DFT-r2SCAN run on molybdenum disilicide (MoSi₂) (I4/mmm), C11b phase, under uniaxial compressive stress along [001] (remark: past the first instability in r2SCAN) finished: Mo-Si bond length (most elongated or least shortened bond) under a compressive strain of 30% = 2.674 Å